Sc5HfZn6 (Cmmm) by WC → electronic density of states near the Fermi level (within about 0.4 eV) 0.852 states/eV per atom
RhPt8Al2 (C2/m), (100) surface, 13.3 Å film by HLE17 → electronic density of states near the Fermi level (within about 0.2 eV) 0.991 states/eV per atom
Ga7AlP4As4 (R3m) by GFN1-xTB (tight binding) → c44 30.49 GPa, Poisson's ratio (Voigt–Reuss–Hill average) 0.270, theoretical Vickers hardness (Hv, empirical model) 5.174 GPa
SnTe3 (P4/mmm), (110) surface, 9.4 Å film by r²SCAN+rVV10 → electronic density of states near the Fermi level (within about 0.2 eV) 0.398 states/eV per atom
KNaTl2O2 (Cm), zinc on the thallium site (site 1 of 2), 1-in-12 replacement by HSE06 (remark: doubtful) → total magnetic moment per cell 0.500 μ_B, max. atomic spin moment ms 0.024 μ_B
Sc2TiN3 (I4/mmm) by HISS → electronic density of states near the Fermi level (within about 0.4 eV) 0.177 states/eV per atom
In6Sn (R-3), aluminum on the tin site, 1-in-5 replacement by HSE06 (remark: doubtful: it includes the strain energy of another functional's geometry) → substitution energy E_sub 0.27 eV
In2Al3P2As3 (C2), (100) face, film thickness 9.1 Å by TM (remark: doubtful: it includes the strain energy of another functional's geometry) → specific surface energy 1.04 J/m2
Sr3InO (P63/mmc) by WC → electronic density of states near the Fermi level (within about 0.2 eV) 0.775 states/eV per atom
Ta2Nb2CN3 (P-3m1), oxygen on the nitrogen site (next to 6 Ta), 8.33% O doping by r2SCAN → cell length a 3.079 Å, c-axis lattice parameter 10.84 Å, ⟨d⟩ from the doped site to its 6 NNs 2.387 Å, relative change in volume per atom 0.721 %
BaLaSi2 (Cmcm), (100) surface, 4.6 Å film by r²SCAN+rVV10 (remark: doubtful: it includes the strain energy of another functional's geometry) → specific surface energy 1.02 J/m2
MgScGa (P31m), silicon on the gallium site (next to 6 Mg and 3 Sc), 1-in-9 replacement by MS0 (remark: doubtful: it includes the strain energy of another functional's geometry) → substitution energy E_sub 0.36 eV
SrCaMgPAs (Cmc21), neutral Ca vacancy, 60-atom cell, from the pure elements by r2SCAN → ΔEf 4.64 eV
hcp Sn (P63/mmc), (10-11) face, film thickness 10.2 Å by PET-OMAD-S (machine-learned potential) → specific surface energy 0.38 J/m2; vs measured: Sn (I41/amd): mean surface energy 0.685 J/m² (in Sn vapour, wire stretching)
MgRuGa (Amm2), (100) surface, 14.7 Å film by r2SCAN → average nearest-neighbor distance ⟨dNN⟩ 2.594 Å, slab thickness between the outermost nuclei 12.91 Å, shortest interatomic distance 2.502 Å
Ag4Cu3 (I4/mmm), (001) surface, 12.6 Å film by r2SCAN → electronic density of states near the Fermi level (within about 0.2 eV) 0.264 states/eV per atom
ordered Cd0.5Hg0.5Te (I-42d), gallium on the cadmium site, 1-in-8 replacement by HSE06 (remark: doubtful: it includes the strain energy of another functional's geometry) → substitution energy E_sub 1.12 eV
SiSbSe3, freestanding sheet by mBEEF → ionization potential 5.84 eV
Ga5AlAsSb5 (Pm), neutral Al-on-Ga antisite (site 1 of 5), 24-atom cell by r2SCAN → average outward displacement of the defect's nearest neighbors 0.006 Å, largest host-atom relaxation distance 0.014 Å
Li2CdSiS4 (I-4), indium on the silicon site, 1-in-4 replacement by r2SCAN → cell length a 5.586 Å, c-axis lattice parameter 10.94 Å, ⟨d⟩ from the doped site to its 4 NNs 2.450 Å, relative change in volume per atom 2.306 %
zinc-blende Si0.5Ge0.5, zinc on the silicon site, 1-in-27 replacement by HSE03 (remark: doubtful) → total magnetic moment per cell 2 μ_B
La2Cu2Ga (P4/mbm), (101) face, film thickness 7.0 Å by optB86b-vdW → E_vac − EF 3.08 eV
Y3Ag3Si2Ge (P31m), antimony on the silicon site, 1-in-6 replacement by LDA (remark: doubtful: it includes the strain energy of another functional's geometry) → substitution energy E_sub -0.09 eV
MgGa2SnO6 (P-3m1), neutral magnesium on the gallium site, supercell size: 40 atoms by r2SCAN → average outward displacement of the defect's nearest neighbors 0.057 Å, largest host-atom relaxation distance 0.078 Å